crystal  theory  result
GeSb₂Te₄(0001) [R3̄m]/Y₃TaO₇(110) [C222₁]  r2SCAN+rVV10 with HSE06 band edges  hole barrier from GeSb₂Te₄ into Y₃TaO₇ 2.94 eV; electron barrier from Y₃TaO₇ into GeSb₂Te₄ -1.90 eV
Fm-3m NaBr(100) on I4/mmm La2O2Te(103), fit 2  r2SCAN+rVV10 with HSE06 band edges  hole barrier from NaBr into La₂O₂Te -2.83 eV; electron barrier from La₂O₂Te into NaBr -0.113 eV
F-43m GaP(110) on Fm-3m CaTe(100)  r2SCAN+rVV10 with HSE06 band edges  hole barrier from GaP into CaTe -0.526 eV; electron barrier from CaTe into GaP -0.337 eV
Fd-3m MgRh2O4(100) on Fm-3m MgSe(100)  r2SCAN+rVV10 with HSE06 band edges  hole barrier from MgRh₂O₄ into MgSe -0.202 eV; electron barrier from MgSe into MgRh₂O₄ 0.378 eV
P63/mmc WSe2(0001) on R-3 CaPdF6(01-12)  r2SCAN+rVV10 with HSE06 band edges  hole barrier from WSe₂ into CaPdF₆ 3.71 eV; electron barrier from CaPdF₆ into WSe₂ 0.686 eV
Sr₂TiO₄(001) [I4/mmm]/Ge(100) [Fd3̄m], fit 3  r2SCAN+rVV10 with HSE06 band edges  hole barrier from Sr₂TiO₄ into Ge -3.38 eV; electron barrier from Ge into Sr₂TiO₄ -0.513 eV
BaAl₂O₄(0001) [P6₃22]/CaGeN₂(101) [I4̄2d]  r2SCAN+rVV10 with HSE06 band edges  hole barrier from BaAl₂O₄ into CaGeN₂ -1.51 eV; electron barrier from CaGeN₂ into BaAl₂O₄ 0.118 eV
TiO₂(101) [I4₁/amd]/LiAlGe(110) [F4̄3m]  r2SCAN+rVV10 with HSE06 band edges  hole barrier from TiO₂ into LiAlGe -3.36 eV; electron barrier from LiAlGe into TiO₂ -0.0881 eV
MoO₃(100) [Pnma]/GaSe(0001) [P6̄m2]  r2SCAN+rVV10 with HSE06 band edges  hole barrier from MoO₃ into GaSe -2.79 eV; electron barrier from GaSe into MoO₃ -1.36 eV
SrZn₂As₂(0001) [P3̄m1]/ZrS₂(0001) [P3̄m1]  r2SCAN+rVV10 with HSE06 band edges  hole barrier from SrZn₂As₂ into ZrS₂ 1.46 eV; electron barrier from ZrS₂ into SrZn₂As₂ 0.877 eV
LaSF(101) [P4/nmm]/CsPbBr₃(010) [Pnma], fit 2  r2SCAN+rVV10 with HSE06 band edges  hole barrier from LaSF into CsPbBr₃ -1.20 eV; electron barrier from CsPbBr₃ into LaSF -0.516 eV
HfS₃(001) [P2₁/m]/SnS(100) [Pnma]  r2SCAN+rVV10 with HSE06 band edges  hole barrier from HfS₃ into SnS -1.60 eV; electron barrier from SnS into HfS₃ -0.888 eV